We ran r2SCAN+rVV10 on a freestanding (111)-oriented cubic Fm-3m ZrO2 thin film with a thickness of 5 cation layers (with 2 adsorbed H2O per face in a 45 Å² surface unit cell) (remark: not checked against measurements; the film left that phase as it relaxed, and what it became depends on the search) and found that its mean cation Bader charge in cation layer 1 (counted from the surface, mean of both faces) is 2.67 e, its mean cation Bader charge in cation layer 2 (counted from the surface, mean of both faces) is 2.68 e and its mean cation Bader charge in cation layer 3 (counted from the surface, mean of both faces) is 2.68 e.